## Ge1 Mo2 Nb4 Si3 Zr2 (C2, monoclinic)
PBEsol results
ΔHf: -0.55 eV atom⁻¹

## Au1 Ti3 (P4/mmm, tetragonal)
PET-OMAD-S (machine-learned potential) results
ΔHf: -0.24 eV atom⁻¹

## As1 Ga4 In3 P6 (Cm, monoclinic)
PET-OMat-S (machine-learned potential) results
ΔHf: -0.31 eV atom⁻¹

## Mg4Pt2PdZn (R-3m)
r2SCAN results
ΔHf: -0.69 eV atom⁻¹

## Ga1 Pd1 V1 (P6₃/mmc, hexagonal)
PBEsol results
remark: not the ground state; doubtful
ΔHf: -0.35 eV atom⁻¹

## In1 La1 Se3 (R3m, rhombohedral)
r2SCAN+D3(BJ) results
ΔHf: -1.42 eV atom⁻¹

## PdRh3Ni4As2P2 (P1)
r2SCAN results
ΔHf: -0.53 eV atom⁻¹

## Sc2InAlN4 (Cm)
PBEsol results
ΔHf: -1.25 eV atom⁻¹